crystal, space group, system, functional, remark, result
Pt2B, P63/mmc, +1.12% shear strain between [0001] and [11-20], PET-OMat-S (machine-learned potential), -, strain energy 0.078 meV/atom; τ_shear 0.183 GPa
V2Os3, I4/mmm, -, r²SCAN, without LO-TO splitting, maximum zone-center phonon frequency (no LO-TO splitting) 312 1/cm
SnPd5, C2, using the Ag5Sn cell parameters, DFT-LDA, -, density of states N(E) averaged over approximately EF ± 0.2 eV 0.868 states/eV per atom
MnGaGe, P4/nmm, -, GGA-PBEsol, -, mean atomic volume 14.4 Å^3/atom
AuAgTi4Zr6, I4/mmm, -, PET-MAD-S 1.6 (machine-learned potential), -, bulk modulus 92 GPa
BiZr2Ti2Sb, Cmcm, -, PET-OMat-S (machine-learned potential), -, mean atomic volume 22.0 Å^3/atom
SnNiAg2S4, Fmm2, -, r²SCAN, -, net magnetic moment μ 0.00 μB per atom
BaCa2Zn2, Cmmm, -, MACE-MPA-0 (machine-learned potential), doubtful: it relaxed to a cell whose proportions differ from the given one's by over 8%, Voigt–Reuss–Hill shear modulus 10.40 GPa; Hill-averaged Young's modulus 26.41 GPa; Poisson's ratio (Voigt–Reuss–Hill average) 0.270; longitudinal sound velocity vl (polycrystalline) 3.069 km/s; isotropic aggregate VS 1.723 km/s; elastic-constant Debye temperature TD 177.9 K
Ag5Ba, F-43m, -, GGA-PBEsol, -, lattice parameter a 7.949 Å; ρ_calc 8.948 g/cm^3; average distance from each atom to its closest neighbor 2.955 Å
NiYC2, Amm2, -, DFT-LDA, doubtful: it includes the strain energy of another functional's geometry, formation enthalpy -0.41 eV per atom
InMg2Pd3, P-3m1, -, GGA-PBEsol, -, mean atomic volume 16.1 Å^3/atom
CuAuBa2, R3m, uniaxial strain ε = -1.2% along [1-100], HSE, -, mean atomic volume 39.0 Å^3/atom
GaAlBP3, P3m1, +0.75% biaxial strain in the (0001) plane, AM05, -, strain energy 1.180 meV/atom; average of the two in-plane principal stresses (tension taken as positive) 1.479 GPa
Zr2BC, Amm2, -, PET-MAD-S 1.6 (machine-learned potential), without LO-TO splitting, maximum zone-center phonon frequency (no LO-TO splitting) 601 1/cm
RbCl2F, P4/mmm, -, r²SCAN, -, formation enthalpy -1.54 eV per atom
TaRh2Al, P4/mmm, on the lattice of WRh2Al, r²SCAN, -, minimum optical phonon frequency ω_min at the Γ point (imaginary modes negative) 139.3 1/cm